DFT results

crystal, symmetry, system, theory, electron affinity [eV]
Ca3Ga4O9(110), "Cmm2, #35", "terminated by a half layer of O, with Ga beneath, from the bulk band edges", hybrid DFT (HSE06), 3.12
witherite (barium carbonate), -, "(100) surface, CO3-terminated, with 2 Ba beneath, from the bulk band edges", DFT (r2SCAN), 0.93